dry ice (carbon dioxide) by r2SCAN+rVV10 (remark: doubtful: it includes the strain energy of another functional's geometry) → ΔEf -1.36 eV/atom
Zr2GeAsTe2 in P-4m2, no. 115 by DFT (LDA) → D(E) averaged from about 0.2 eV below to about 0.2 eV above EF 0.320 states/eV per atom
strontium bismuth tin oxide SrBi2SnO6 in R3, no. 146 by LAK (remark: doubtful) → directional harmonic mean hole mass ⟨1/mh*⟩⁻¹ 8.053 m_0
Pb4MgSSe4 in I4/m, no. 87 by hybrid DFT (HSE06) → directional harmonic mean hole mass ⟨1/mh*⟩⁻¹ 0.213 m_0